Computed values

PET-OMat-S (machine-learned potential) run on strontium titanium iron oxide Sr₃TiFe₂O₉ [P4/mmm], -1.6% uniaxial deformation along [110] finished: cell volume per atom = 11.9 Å³/atom